Crystal; Space group; Theory; Result
Na6CdSi2; C2/m; r2SCAN; "NN Cd–Si separation 2.52 Å; NN Na–Si separation 2.98 Å; dNN(Na–Na) 3.09 Å"
CaY3Rh4; P4/mmm; r2SCAN; "NN Y–Rh separation 2.92 Å; NN Ca–Rh separation 2.98 Å"
La2Ag3Al5; Ibam; r2SCAN; "NN Ag–Al separation 2.56 Å; NN La–Al separation 3.33 Å"
SrRhV2O8; P-3m1; r2SCAN; "NN V–O separation 1.64 Å; NN Rh–O separation 1.95 Å; NN Sr–O separation 2.63 Å"
CsNaNpCl6; P-31c; r2SCAN+rVV10; "NN Np–Cl separation 2.61 Å; NN Na–Cl separation 2.77 Å; NN Cs–Cl separation 3.43 Å"
NiIr; P4/nmm; r2SCAN; "dNN(Ni–Ni) 2.48 Å; NN Ni–Ir separation 2.58 Å"
SrDyAgSe3; P21/m; r2SCAN+rVV10; "NN Ag–Se separation 2.63 Å; NN Dy–Se separation 2.85 Å; NN Sr–Se separation 3.12 Å"
Ga2TiF6; P-3m1; r2SCAN+U+rVV10; "NN Ti–F separation 1.87 Å; NN Ga–F separation 2.11 Å"
La3YS6; R-3; r2SCAN+rVV10; "NN Y–S separation 2.70 Å; NN La–S separation 2.85 Å"
CaLa2YTe4; P2/m; r2SCAN+rVV10; "NN Y–Te separation 3.09 Å; NN Ca–Te separation 3.11 Å; NN La–Te separation 3.23 Å"
TiTaTe4; P2/m; r2SCAN+rVV10; "NN Ti–Te separation 2.77 Å; NN Ta–Te separation 2.79 Å"
Ba2AuIn7; P4mm; r2SCAN; "NN Au–In separation 2.73 Å; dNN(In–In) 2.85 Å; NN Ba–In separation 3.68 Å"
Y4TeSe3; P63/mmc; r2SCAN+rVV10; "NN Y–Se separation 2.83 Å; NN Y–Te separation 3.11 Å"
Sc3MgZn2; P4/mmm; r2SCAN; "NN Sc–Zn separation 2.86 Å; NN Sc–Mg separation 3.15 Å"
Sr2IrSbN; P4/mmm; r2SCAN+rVV10; "NN Ir–N separation 1.85 Å; NN Sr–N separation 2.85 Å; NN Sr–Sb separation 3.40 Å"
Hf3Zr2NbN6; C2/m; r2SCAN; "NN Hf–N separation 2.21 Å; NN Zr–N separation 2.29 Å; NN Nb–N separation 2.32 Å"